Task: estimate the HSE06 result for substitutional Si on an Hf site near the amorphous HfO₂/amorphous InGaZn₄O₇ interface (2.5 Å into the amorphous HfO2 from interface 1, at a site bonded to 7 O) (remark: one site in one model; includes a wider rearrangement of the stack; involves a charge at which the stack's own anions bond to each other; not converged with the cell's size; this method missed its lab check; includes rebonding).
Answer: mass-weighted atomic displacement on charge capture or emission, ΔQ (+2/0) 20.3 amu^½ Å

Task: estimate the HISS result for an H-containing As vacancy near the interface of Al₂O₃ on an Ga-terminated GaAs(001) surface (1.7 Å into the GaAs from interface 1, the upper cation-terminated (001) face of GaAs against Al2O3) (remark: one site in one model; the passivant doesn't stay bonded at the defect; includes a wider rearrangement of the stack; its depth differs with its charge; the same calculation in HSE06 missed its lab check).
Answer: thermodynamic charge transition level ε(+2/0) referenced to the GaAs valence band maximum 0.55 eV

Q: What does binary-encounter-Bethe (BEB) theory on G0W0 levels//ωB97X-D3(BJ) give for gaseous SiF3(O2CH) (name: trifluoro(formato)silane) (remark: not checked against measurements)?
A: The total electron-impact ionization cross section at 200 eV is 9.10 Å², the total electron-impact ionization cross section at 500 eV is 5.92 Å² and the total electron-impact ionization cross section at 1000 eV is 3.74 Å².

Q: What does r2SCAN on HSE06 geometries give for a sulfur-for-silicon substitution in zinc-blende SiGe (an ordered alloy, charge +1, spin 1/2, about Td symmetry, nucleus: Si with 4 Ge at 2.40 to 2.41 Å, 5.97 Å from the atom with the most spin, mean of 12 alike) (remark: the isotropic part lacks core polarization)?
A: The isotropic ²⁹Si hyperfine parameter A_iso is -13.6 MHz and the A_dip(²⁹Si) (A∥ = A_iso + 2A_dip) is -0.70 MHz.

Task: estimate the DD-r2SCAN result for Rh on Hf's site in HfZrO4 [Pc] (net spin 1 μB at charge 0 and 0 μB at charge -1) (remark: the host also self-traps holes; from an extrapolated curve; such barriers missed their lab check, and real ones can be far lower).
Answer: classical hole-capture energy barrier from the crossing of the configuration-coordinate curves, initial charge -1 0.59 eV

Q: What does r2SCAN+rVV10//rev-vdW-DF2 give for the elementary step HCOOH* → COOH* + H* on Cl-covered Mo(321) with 7.2 preadsorbed Cl atoms per nm² (1.11 nm² cell) (remark: the same calculation in rev-vdW-DF2 missed its lab check on clean surfaces' barriers; the barrier may be too high, as the path starts above the reactants' lowest state)?
A: The E_a,rev (from separately adsorbed products) is 1.24 eV and the difference in gas-referenced transition-state energy between the covered and clean surfaces (covered − clean) is 1.05 eV.

Q: What does transition-state theory on HSE06-D3(BJ)//r2SCAN+rVV10 with a ωB97M-V cluster correction give for the reaction OH* + NH3 → NH2* + H2O (surface group's replacement) on OH-terminated α-cristobalite SiO₂(101) with 4.9 OH nm⁻² as single silanols (1.63 nm² cell) (remark: not checked against measurements; a higher saddle may lie on the way)?
A: The log10 of the gas-surface reaction rate per available site (s⁻¹) at a reactant partial pressure of 1 Torr and 100 °C is -14.0, the log10 of the gas-surface reaction rate per available site (s⁻¹) at a reactant partial pressure of 1 Torr and 200 °C is -10.7, the log10 of the gas-surface reaction rate per available site (s⁻¹) at a reactant partial pressure of 1 Torr and 300 °C is -8.6, the log10 of the gas-surface reaction rate per available site (s⁻¹) at a reactant partial pressure of 1 Torr and 400 °C is -7.1, the log10(k/s⁻¹) from the adsorbed state at 100 °C is -12.7 and the log10(k/s⁻¹) from the adsorbed state at 200 °C is -7.7.

Task: estimate the r2SCAN result for a Si vacancy near the interface of SiO2 on relaxed Si0.5Ge0.5(001) (1.8 Å into the Si0.5Ge0.5 from interface 2, at a site bonded to 1 Ge + 1 O + 2 Si) (remark: one site in one model; one charge is only metastable; the defect moves or rebonds away from this site; includes a wider rearrangement of the stack; not converged with the cell's size; the same calculation in HSE06 missed its lab check).
Answer: thermodynamic charge transition level ε(+1/0) referenced to the Si₀.₅Ge₀.₅ valence band maximum -0.28 eV

Q: What does binary-encounter-Bethe (BEB) theory on G0W0 levels//ωB97X-D3(BJ) give for gaseous GeMe(SiH3) (name: methyl(silyl)germanium) (remark: not checked against measurements)?
A: The total electron-impact ionization cross section at 10 eV is 0.539 Å², the total electron-impact ionization cross section at 12 eV is 1.44 Å², the total electron-impact ionization cross section at 15 eV is 3.29 Å², the total electron-impact ionization cross section at 20 eV is 6.48 Å², the total electron-impact ionization cross section at 30 eV is 10.3 Å² and the total electron-impact ionization cross section at 50 eV is 12.5 Å².

Task: estimate the PBEsol on HSE06+D3(BJ) geometries result for an S vacancy (charge -1; spin moment 1 μB; 1.5 Å into the monolayer WS2 from the interface; nearest its centre are W at 2.3 Å, W at 2.4 Å and W at 2.5 Å) in a stack of amorphous HfO₂/monolayer WS₂ stack (remark: atoms' shifts narrowly missed their lab check; one small model of the interface).
Answer: defect-induced O 1s BE shift in the initial-state approximation (one atom, 4.1 Å from the defect center) -0.06 eV

Q: What does r2SCAN with semicore states give for an O atom (bonded to 4 In at 2.12 to 2.23 Å) in amorphous In-Ga mixed oxide with a molar In-to-Ga ratio of 1:2 (defect-free, quenched sample 4) (remark: such values missed their lab check; a learned potential made the glass)?
A: The ¹⁷O C_Q is 2.13 MHz.

Task: estimate the HSE06 on r2SCAN geometries result for an O atom (bonded to 2 In and 1 Ga; 3.10 Å from the defect) at an O vacancy holding one H (charge +1; as H on metal; the missing O was bonded to 4 In; nearest metals In at 2.0 Å, In at 2.0 Å, In at 2.3 Å, In at 3.6 Å and In at 3.6 Å) in amorphous In-Ga-Zn oxide (In:Ga:Zn = 5:1:3) (remark: such values missed their lab check; a learned potential made the glass).
Answer: ¹⁷O C_Q 5.80 MHz

Task: estimate the PBEsol on rescaled r2SCAN geometries result for the B-O interstitial pair in Ru [P6₃/mmc, No. 194] (96-site supercell, 4.85 Å apart, sharing no host neighbours, B beside 6 Ru, O beside 4 Ru) (remark: not checked against measurements; may not be converged with the cell's size).
Answer: binding energy E_b (positive values indicate an attractive interaction) 0.045 eV

Task: estimate the HSE06 result for a germanium interstitial in zinc-blende ZnS [F-43m, No. 216] (in the lowest form on its migration path) (remark: a rival form or path lies close; not checked against measurements).
Answer: lowest eigenvalue of the elastic dipole tensor in charge state 0 (positive for lattice expansion) 12.9 eV, intermediate eigenvalue of the elastic dipole tensor in charge state 0 (positive for lattice expansion) 12.9 eV and P_1 in the 0 charge state (elastic dipole principal values ordered P_1 ≥ P_2 ≥ P_3, positive for dilatation of the crystal) 19.2 eV

Q: What does LAK on r2SCAN geometries give for a Zn atom (bonded to 4 O; to 5 O without the defect; 3.57 Å from the defect) at interstitial H (charge -1; as H on metal; nearest metals Zn at 1.7 Å, Zn at 1.7 Å, Zn at 1.9 Å, Zn at 3.1 Å and Zn at 3.2 Å) in amorphous In-Zn mixed oxide with a molar In-to-Zn ratio of 1:5 (remark: such values missed their lab check; a learned potential made the glass; usually not the lowest form at this charge)?
A: The nuclear quadrupole coupling constant C_Q of ⁶⁷Zn is -21.8 MHz.

Q: What does r2SCAN give for an O atom (bonded to 2 Ga and 1 Zn; to 2 Ga and 2 Zn without the defect; 2.98 Å from the defect) at interstitial H (charge -1; as H on metal; nearest metals Zn at 1.6 Å, Zn at 1.8 Å, Zn at 2.9 Å, In at 3.3 Å and Ga at 3.5 Å) in amorphous phase of In-Ga-Zn-O with 1:2:1 cation stoichiometry (remark: such values missed their lab check; a learned potential made the glass; usually not the lowest form at this charge; includes a lasting rearrangement of the glass)?
A: The ¹⁷O C_Q is 5.01 MHz and the asymmetry parameter of the nuclear quadrupole interaction is 0.06.

Task: estimate the LAK on r2SCAN geometries result for cubic SrTiO₃ (Pm-3m) containing 1.0×10²¹ cm⁻³ substitutional La on Sr sites (6.25% site fraction) (periodic array of neutral dopants, at the undoped r2SCAN lattice, no spin-orbit coupling) (remark: not checked against measurements; forms that distort the whole host were lower).
Answer: E_F relative to the CB edge 0.147 eV

Task: estimate the PBEsol ΔSCF on r2SCAN geometries result for Mg on B's site next to a vacancy of B in h-BN [P63/mmc] (at the measured lattice, charge -2, atom: Mg with 4 N at 1.89 to 2.47 Å, part of the defect) (remark: such values missed their lab check, which had only other elements; the frozen core may make Mg's shifts 10 to 20% too large).
Answer: ΔE_B(Mg 2p) relative to Mg_B (q = -1) 0.02 eV

Task: estimate the r2SCAN result for a Ga atom (bonded to 4 O; 3.11 Å from the defect) at interstitial H (charge +1; as a hydroxyl; nearest metals Ga at 2.3 Å, Zn at 2.4 Å, Zn at 2.4 Å, Ga at 2.7 Å and Ga at 3.0 Å) in amorphous In-Ga-Zn oxide (In:Ga:Zn = 1:4:1) (remark: not checked against measurements; a learned potential made the glass; without the cell's charged background, about 0.2 eV higher per unit of positive charge; with the core hole its sign may differ).
Answer: initial-state contribution to the Ga 1s binding energy shift from the average over Ga atoms in the defect-free film 0.24 eV and Ga 1s BE shift (initial state only, same atom, defective minus pristine) 0.00 eV

Task: estimate the ωB97X-D3(BJ) result for the post-reaction complex of the gas-phase protolysis AlH₂F + H₂ → AlH₃ + HF (singlet).
Answer: separation of the hydrogen and fluorine atoms between which the reaction forms a bond 0.94 angstrom and Mayer bond order of the H–F bond formed in the reaction 0.91

Q: What does HSE06 give for a hydrogen interstitial complexed with a niobium-for-zirconium substitution in monoclinic ZrO₂ [P2₁/c, No. 14] (charge -1, spin 1/2, about C1 symmetry, nucleus: O with 2 Zr at 2.03 to 2.14 Å and 1 Nb at 2.08 Å, 2.08 Å from the atom with the most spin)?
A: The local p-channel spin population (PAW-sphere projection) is 0.005 electrons.

Q: What does r2SCAN+rVV10//rev-vdW-DF2 give for Si2H6 adsorbed on Si-terminated NbSi2(10-12) precovered with 9.1 Cl per nm² (1.53 nm² cell) (remark: the layer has a lower arrangement that the search missed; the search may have missed a lower arrangement of the layer; may include a further rebuilding of the surface; a rough estimate, and no saddle)?
A: The molecular penetration barrier of the covering layer, gas-phase reference is 1.89 eV.

Q: What does PBE0-D3(BJ)//ωB97X-D3(BJ) give for the gas-phase ligand-exchange reaction TaH(CH₃)₃Cl + BH₃ → TaH₂(CH₃)₃ + BH₂Cl (remark: not checked against measurements)?
A: The ΔH_r(T = 298 K) is 76.1 kJ/mol.

Task: estimate the r2SCAN result for an In atom (bonded to 6 O; 3.21 Å from the defect) at interstitial H (charge -1; as a hydroxyl; nearest metals In at 2.6 Å, In at 2.7 Å, In at 2.8 Å, Zn at 3.2 Å and In at 3.2 Å) in amorphous phase of In-Ga-Zn-O with 4:1:1 cation stoichiometry (remark: such values missed their lab check, which had only other elements; a learned potential made the glass; it may ionize in a larger cell; metals trap two of the electrons, and in HSE06 such forms are almost never as stable as charge +1).
Answer: C_Q (e²qQ/h) of ¹¹⁵In 145 MHz and asymmetry parameter of the nuclear quadrupole interaction 0.14